Calculated properties

| Crystal | Symmetry | Case | Theory | Remark | Result |
|---|---|---|---|---|---|
| WMo2ReSe8 | #6 | isolated sheet, 3-layer | rev-vdW-DF2 | - | computed electronic band gap 0.00 eV |
| Ba2MgAs2 | Cmc21 | (100) surface, 9.1 Å film | HSE06 | - | surface energy γ 0.77 J m-2 |
| MnPt2Sn4 | R-3m | - | HSE06 | - | net spin moment 0.59 μB/atom |
| Y2ZrSb3 (110) surface | #139 | 12.0 Å slab | PBEsol | - | computed electronic band gap 0.00 eV |
| ScSbSe2Te | #8 | isolated sheet, 1L nanosheet | HISS+SOC | doubtful | ionization energy 5.16 eV |
| Y6AlSb2 | #189 | neutral C in an interstitial position (C_i), 27-atom cell, chemical potentials of the pure elements | HSE06 | doubtful: it includes the strain energy of another functional's geometry | defect formation energy -0.59 eV |
| GeS2 | Fdd2 | Se substituting for Ge (site 1 of 2), 1 in 12 | r2SCAN | doubtful: it relaxed to a cell whose proportions differ from the given one's by over 8% | energy of substitution 2.80 eV |
| ilmenite-type CaSnO3 | - | Cu on the Sn site (CuSn), 1 of 6 replaced | PBEsol+SOC | - | net spin magnetisation per cell 1 μB; largest on-site spin moment 0.377 μB; maximum absolute local orbital moment 0.029 μB |
| Bi2SbTe (11-20) surface | #166 | 6.9 Å slab | HSE06 | - | average DOS within approximately ±0.2 eV of the Fermi level 0.435 states/eV per atom |
| La4SbSe2S (110) surface | #74 | 9.1 Å slab | r2SCAN | - | mean NN distance 2.986 angstrom; geometric slab thickness excluding atomic radii 6.837 angstrom; closest atom–atom distance 2.812 angstrom |
| MgTaRuCo | #216 | - | r2SCAN | - | unit cell dimension a 6.105 angstrom |
| Rb3K2CuAsP | #160 | - | HISS | - | computed electronic band gap 1.77 eV |